Relaxed structures from a DFT study of cleavage through a sheet of W on Ru sites in the (0001) plane of Ru (P63/mmc); 3.95 W per nm² or 1 per 4 primitive cells of the plane, neutral cell, cut between atomic planes 2.13 Å apart

They can include metastable forms, forms that only their symmetry keeps from distorting, and reference structures, such as a clean host or a free molecule. Many lattices were held, and may come from another functional. Learned potentials proposed many of the starting structures, and made any amorphous part.

A slab (31 Ru and 1 W atoms), relaxed in r2SCAN with the first 8 atoms held:
32
Lattice="5.4084 0 0 2.7042 4.6838 0 0 0 27.4" pbc="T T F"
Ru 1.353 0.78 12.641
Ru 4.057 0.78 12.641
Ru 2.705 3.122 12.641
Ru 5.409 3.122 12.641
Ru 2.705 1.561 14.771
Ru 5.409 1.561 14.771
Ru 4.057 3.903 14.771
Ru 6.762 3.903 14.771
Ru 2.706 1.561 6.338
Ru 5.409 1.561 6.338
Ru 4.057 3.903 6.338
Ru 6.762 3.903 6.338
Ru 1.353 0.779 8.378
Ru 4.057 0.78 8.38
Ru 2.706 3.123 8.378
Ru 5.408 3.123 8.378
Ru 2.704 1.562 10.519
Ru 5.411 1.562 10.519
Ru 4.057 3.903 10.52
Ru 6.762 3.902 10.519
Ru 1.353 0.761 16.886
Ru 4.057 0.78 16.897
Ru 2.722 3.132 16.886
Ru 5.393 3.132 16.886
Ru 2.71 1.558 19.031
Ru 5.405 1.558 19.031
Ru 6.762 3.908 19.031
Ru 4.057 3.903 19.062
Ru 1.353 0.767 21.113
W 4.057 0.78 21.083
Ru 2.717 3.129 21.113
Ru 5.398 3.129 21.113

A periodic cell of the crystal with a sheet of the guest (Ru31W), relaxed in r2SCAN:
{"group": "P-6m2", "cell": {"a": 5.408, "c": 17.038}, "sites": [["Ru", "1d", "1/3", "2/3", 0.5], ["Ru", "2g", 0, 0, 0.1255], ["Ru", "2g", 0, 0, 0.3754], ["Ru", "2h", "1/3", "2/3", 0.2499], ["Ru", "3j", 0.3297, 0.1648, 0], ["Ru", "3k", 0.3324, 0.1662, 0.5], ["Ru", "6n", 0.0003, 0.5001, 0.3754], ["Ru", "6n", 0.3306, 0.1653, 0.2512], ["Ru", "6n", 0.5013, 0.0025, 0.1264], ["W", "1c", "1/3", "2/3", 0]]}
